compound & space group & system & functional & remark & volume [Å³ per atom] \\
\hline
MgPb$_4$SSe$_4$ & No. 87 & - & r²SCAN & - & 27 \\
FePd$_6$Cu & No. 123 & - & HSE06 & doubtful & 14 \\
SnTe$_3$ & No. 129 & - & LDA+SOC & - & 31 \\
La$_2$Y$_4$Au$_4$ZnAgIn$_6$ & No. 44 & - & HSE06 & - & 24 \\
La$_3$B$_2$C$_2$As$_2$ & No. 12 & - & PBEsol & - & 20 \\
C$_6$H$_2$B$_2$Cl$_2$Se$_4$ & No. 2 & -3% biaxial strain in the (001) plane & r2SCAN+D3(BJ) & - & 19 \\
Mo$_3$S$_2$Te$_4$ & No. 156 & at 3 GPa & r2SCAN+D3(BJ) & - & 22 \\
CsCl-type CoSi & Pm-3m & -4.5% biaxial strain in the (001) plane & WC & - & 11 \\
Ru2Ni3Al3Si2 & Amm2 & +1% biaxial strain in the (001) plane & HISS & - & 12 \\
MgV$_2$P$_2$O$_{10}$ & No. 12 & - & HSE06 & - & 12 \\
Sr2FeCuO4 & C2/m & at 3 GPa & HSE06 & - & 15 \\
Ta$_2$Se$_3$ & No. 11 & -3% biaxial strain in the (001) plane & HISS & - & 19 \\